DFT results

PdPt₂Si₄ (R3̄m) (-2.4% biaxial strain parallel to (0001), zero out-of-plane strain) was studied in DFT (PBEsol), where its electronic density of states near the Fermi level (within about 0.2 eV) equals 0.322 states/eV per atom, its ΔE vs. the undeformed cell equals 23.20 meV per atom and its average in-plane stress (tensile positive) equals -10.36 GPa.

Within DFT (PBEsol), Zr₂AgAuZn₄ (Amm2) is found to have an electronic density of states near the Fermi level (within about 0.2 eV) of 0.473 states/eV per atom.